Computed values

The (010) surface plane of YbBiSb (Amm2) (film 9.1 angstroms in thickness) was studied in DFT-PBE, where its WF equals 3.66 eV.

Within vdW-DF-C09, an ultrathin sheet of MnGaAlSe$_{4}$ (R3m) (layer count 1) is found to have a net magnetization of 0.62 μ_B/atom.

Within DFT-PBEsol, TaS$_{4}$ (P4/mcc) is found to have a volume of 18.3 Å³/atom.

Within DFT-PBEsol, Ge incorporated on the P sublattice (Ge$_\text{P}$) (4-fold site) in AlB$_{2}$P$_{2}$As (Cm) (biaxially strained by +3% in the ordered crystal's own (10$\bar{1}$0) plane, 1 out of 8) is found to have a length of lattice vector a of 5.762 Å, a cell parameter along the b axis of 3.445 Å, a lattice parameter c of 9.250 Å, an average of the 4 shortest interatomic distances from the doping site of 2.110 Å and a per-atom volume change ΔV/V$_{0}$ of 1.446 %.